Computed values

According to vdW-DF-cx, trigonal S2Se2Te2W3 (space group P3m1, trigonal) (-3% biaxial strain parallel to (0001)) has an energy difference ΔE with respect to the unstrained lattice of 30.12 meV/atom and a half-trace of the in-plane stress tensor (compression negative) of -7.822 GPa.